According to HSE06 hybrid DFT, Zn_Al–H_i in AlN (charge +1, spin 1/2, about Cs symmetry, nucleus: Al with 4 N at 1.86 to 1.94 Å, 1.94 Å from the atom with the most spin) has a ²⁷Al quadrupolar coupling constant of 7.90 MHz, an electric field gradient asymmetry parameter of 0.58, a Voronoi spin population of the atom of 0.000 electrons, a s-projected spin magnetization within the atom's PAW sphere of -0.002 electrons, a p-orbital spin population in the atom's PAW sphere of -0.002 electrons and a d-projected spin magnetization within the atom's PAW sphere of 0.004 electrons.
At the r2SCAN on HSE06 geometries level, the Rh_Al defect in sapphire (Al2O3) (charge -1, spin 1/2, about C1 symmetry, nucleus: Al with 6 O at 1.82 to 2.03 Å, 2.76 Å from the atom with the most spin) shows a ²⁷Al quadrupolar coupling constant of -1.82 MHz and a Voronoi spin population of the atom of -0.001 electrons.